{"formula": "gaseous WMe4", "case": "name: tetramethyltungsten", "xc": "ωB97X-D3(BJ)", "zero point energy (ZPE) [eV]": 3.799}
{"formula": "overall reaction Mo(C6H6)2 (g) + 6H2 (g) → Mo (s) + 6C2H4 (g)", "xc": "RPBE//rev-vdW-DF2", "remark": "this method missed its lab check, putting depositions too far uphill", "electronic reaction energy ΔEr [eV]": -1.30, "ΔG_rxn (200 °C, each gas at 1 bar) [eV]": -1.02, "ΔG_rxn (300 °C, each gas at 1 bar) [eV]": -1.14, "ΔG_rxn (400 °C, each gas at 1 bar) [eV]": -1.23}